DFT results

a mean-field microkinetic model on rev-vdW-DF2 (worse than guessing on published processes) run on thermal ALD of Ru on Ru(0001) from Ru(C2H5)Cp(CO)2, then O2, then NH3, doses: 10 Pa for 2 s then 100 Pa for 10 s then 100 Pa for 10 s, with 5 s purges (remark: this model missed its lab check; the model has no sink for the precursor's carbon, so any that stays limits growth; self-limited growth) finished: net Ru growth per cycle at 300 °C = 2.8 atoms/nm², net Ru growth per cycle at 400 °C = 3.0 atoms/nm²